Simulation summary

crystal  space group  functional  lattice parameter a [angstrom]  unit-cell parameter c [angstrom]
trigonal InGa3SeS3  P3m1, #156  PBE+D3(BJ)  3.711  15.79